AgPtCu [P4/nmm] (at the lattice parameters of CoPtCu) was studied in GGA-PBEsol, where its density of states within about 0.2 eV of the Fermi energy equals 0.343 states/eV per atom.
Within GGA-PBEsol, NbZr2TiN2 [Amm2] (at the lattice parameters of HfZr2TiN2) is found to have a density of states within about 0.2 eV of the Fermi energy of 0.463 states/eV per atom, a Drude plasma energy ħω_p averaged over directions of 3.593 eV and a direction-averaged ρλ of 15.85 10⁻¹⁶ Ω m².
Within HSEsol+SOC, LaZn4Ag2 [I4/mmm] is found to have a density of states within about 0.2 eV of the Fermi energy of 0.270 states/eV per atom.
Within GGA-PBEsol, ScMo5 [C2/m] (at 6 GPa) is found to have a density of states within about 0.2 eV of the Fermi energy of 0.657 states/eV per atom.